DFT results

At the DFT (PBE) level, In5P4As in R3m shows a wavenumber of the lowest-lying optical phonon at the Brillouin zone centre (negative if imaginary) of 34.94 cm^-1.
According to PET-OMAD-S (machine-learned potential), NbTa2N3 in P-62m has a wavenumber of the lowest-lying optical phonon at the Brillouin zone centre (negative if imaginary) of 174.7 cm^-1.
According to PET-MAD-S 1.6 (machine-learned potential), c-ZrO2 has a wavenumber of the lowest-lying optical phonon at the Brillouin zone centre (negative if imaginary) of 246.0 cm^-1.
According to PET-OMat-S (machine-learned potential), Bi2TiAlO6 in P4/mmm has a wavenumber of the lowest-lying optical phonon at the Brillouin zone centre (negative if imaginary) of -128.7 cm^-1.
At the DFT (PBEsol) level, YSc2N3 in I4/mmm (+2.4% biaxial strain in the (001) plane) shows a wavenumber of the lowest-lying optical phonon at the Brillouin zone centre (negative if imaginary) of 68.98 cm^-1.
According to PBE+D3(BJ), Zn2SeS in P-4m2 has a wavenumber of the lowest-lying optical phonon at the Brillouin zone centre (negative if imaginary) of 75.25 cm^-1.
At the revPBE+D3(BJ) level, BiTeCl in P63mc (ε_biax = +2% in the (0001) plane, all other strains zero) shows a wavenumber of the lowest-lying optical phonon at the Brillouin zone centre (negative if imaginary) of 22.79 cm^-1.
According to SevenNet-0 (machine-learned potential), Ti3SrBa2O9 in P4mm has a wavenumber of the lowest-lying optical phonon at the Brillouin zone centre (negative if imaginary) of -57.66 cm^-1.
According to PET-MAD-S 1.6+D3(BJ) (machine-learned potential), AsSbI6 in R3 has a wavenumber of the lowest-lying optical phonon at the Brillouin zone centre (negative if imaginary) of 43.26 cm^-1.
According to Stillinger-Weber (force field), Zn4HgSe3Te2 in R3m has a wavenumber of the lowest-lying optical phonon at the Brillouin zone centre (negative if imaginary) of 30.70 cm^-1.
At the SevenNet-0 (machine-learned potential) level, SrCaCd2O4 in P4/mmm shows a wavenumber of the lowest-lying optical phonon at the Brillouin zone centre (negative if imaginary) of -160.7 cm^-1.
According to DFT (PBEsol), GeSi3 in C2 (-3% biaxial strain parallel to (001)) has a wavenumber of the lowest-lying optical phonon at the Brillouin zone centre (negative if imaginary) of 79.87 cm^-1.
According to MACE-MPA-0 (machine-learned potential), TiWCo4 in R-3m has a wavenumber of the lowest-lying optical phonon at the Brillouin zone centre (negative if imaginary) of 68.39 cm^-1.
According to MACE-MPA-0 (machine-learned potential), CaTeO4 in P6222 has a wavenumber of the lowest-lying optical phonon at the Brillouin zone centre (negative if imaginary) of -37.84 cm^-1.
At the SevenNet-0 (machine-learned potential) level, Nb3TaC4 in Pm-3m shows a wavenumber of the lowest-lying optical phonon at the Brillouin zone centre (negative if imaginary) of 77.31 cm^-1.
At the r2SCAN+rVV10 level, TiSnPb2O6 in P4/mmm shows a wavenumber of the lowest-lying optical phonon at the Brillouin zone centre (negative if imaginary) of -139.1 cm^-1.